YScS2 (space group R-3m) | r2SCAN+rVV10 | rigidity modulus: 54 GPa | tensile modulus: 139 GPa
HfN4Zr4 (space group I4/m, No. 87) | DFT (r2SCAN) | rigidity modulus: 123 GPa | tensile modulus: 312 GPa
AsSc4Te3 (space group Cmmm, No. 65) | DFT (r2SCAN) | rigidity modulus: 41 GPa | tensile modulus: 104 GPa
Sc2BC2 (space group I4/mmm) | DFT-PBEsol | rigidity modulus: 77 GPa | tensile modulus: 197 GPa
Sc3CuGa2 (space group P-3m1) | DFT (r2SCAN) | rigidity modulus: 43 GPa | tensile modulus: 111 GPa
In9Mg2Sr3 (space group Immm, No. 71) | DFT (r2SCAN) | rigidity modulus: 19 GPa | tensile modulus: 49 GPa
F5OSSm3 (space group Pm, No. 6) | DFT (r2SCAN) | rigidity modulus: 55 GPa | tensile modulus: 140 GPa
Ir2SbO6 (space group C2/m) | r2SCAN+rVV10 | rigidity modulus: 113 GPa | tensile modulus: 291 GPa
ErCu3Ni4O12 (space group Im-3) | DFT (r2SCAN) | rigidity modulus: 102 GPa | tensile modulus: 266 GPa
VSb3C8N8H20F24 (space group P1) | r2SCAN+rVV10 | rigidity modulus: 10 GPa | tensile modulus: 25 GPa
CF2Ho2 (space group P-3m1, No. 164) | r2SCAN+rVV10 | rigidity modulus: 84 GPa | tensile modulus: 209 GPa
Hf5N2Zr2 (space group C2/m, No. 12) | DFT-PBEsol | rigidity modulus: 62 GPa | tensile modulus: 163 GPa
N3Ti4 (space group Cmmm, No. 65) | DFT (r2SCAN) | rigidity modulus: 127 GPa | tensile modulus: 324 GPa
Fe3MnTi2 (space group P6_3/mmc, No. 194) | DFT (r2SCAN) | rigidity modulus: 84 GPa | tensile modulus: 205 GPa
Zr2CoNi6 (space group C2/m) | DFT (r2SCAN) | rigidity modulus: 76 GPa | tensile modulus: 200 GPa
Al2IrOs (space group Fm-3m, No. 225) | DFT (r2SCAN) | rigidity modulus: 142 GPa | tensile modulus: 360 GPa
BrErO3Ti (space group C2/m, No. 12) | DFT (r2SCAN) | rigidity modulus: 45 GPa | tensile modulus: 116 GPa
AuInNb6 (space group P4/mmm, No. 123) | DFT (r2SCAN) | rigidity modulus: 54 GPa | tensile modulus: 145 GPa
corundum-type Mg4Nb2O9 | DFT (r2SCAN) | rigidity modulus: 80 GPa | tensile modulus: 206 GPa
K2PbTe2 (space group P21/c) | r2SCAN+rVV10 | rigidity modulus: 7 GPa | tensile modulus: 18 GPa
Ta5Ga3 (space group I4/mcm) | DFT (r2SCAN) | rigidity modulus: 111 GPa | tensile modulus: 281 GPa
Br2ClCsHg (space group P4/mmm, No. 123) | DFT (r2SCAN) | rigidity modulus: 12 GPa | tensile modulus: 31 GPa
CuSb4Sc2 (space group P-4m2, No. 115) | r2SCAN+rVV10 | rigidity modulus: 33 GPa | tensile modulus: 87 GPa
NScZr3 (space group Pmn2_1, No. 31) | DFT (r2SCAN) | rigidity modulus: 57 GPa | tensile modulus: 145 GPa
N6ScY5 (space group C2/m, No. 12) | r2SCAN+rVV10 | rigidity modulus: 134 GPa | tensile modulus: 321 GPa
Mn3O8P2 (space group P2_1/c, No. 14) | r2SCAN+U | rigidity modulus: 36 GPa | tensile modulus: 96 GPa
HgMg4Se5 (space group R3m, No. 160) | r2SCAN+rVV10 | rigidity modulus: 16 GPa | tensile modulus: 43 GPa
wurtz-kesterite Li2S4SnZn | DFT (r2SCAN) | rigidity modulus: 20 GPa | tensile modulus: 52 GPa
Heusler Cu2InZr | DFT (r2SCAN) | rigidity modulus: 56 GPa | tensile modulus: 148 GPa
BiGaTe (space group Pnma, No. 62) | r2SCAN+rVV10 | rigidity modulus: 19 GPa | tensile modulus: 47 GPa
CoNb4Se8 (space group P6_3/mmc, No. 194) | DFT (r2SCAN) | rigidity modulus: 49 GPa | tensile modulus: 119 GPa
B2 CuSc (space group Pm-3m, No. 221) | r2SCAN+rVV10 | rigidity modulus: 46 GPa | tensile modulus: 119 GPa